Calculated properties

Mg2C3 in C2/m, +1.2% [001] uniaxial strain
functional: DFT (LDA)
lowest optical phonon at the zone centre (negative if imaginary): 234.1 cm⁻¹

LaIr2 in Fd-3m
functional: DFT (r2SCAN)
lowest optical phonon at the zone centre (negative if imaginary): 58.22 cm⁻¹

ordered RbLiSe0.5Te0.5 in P4mm
functional: DFT-PBEsol
lowest optical phonon at the zone centre (negative if imaginary): 61.69 cm⁻¹
mean electronic relative permittivity: 4.442
long-wavelength refractive index (mean over directions): 2.108
birefringence (extraordinary less ordinary index): -0.077

WMnAl in I4mm, using the CrMnAl cell parameters
functional: hybrid DFT (HSE06)
lowest optical phonon at the zone centre (negative if imaginary): 269.8 cm⁻¹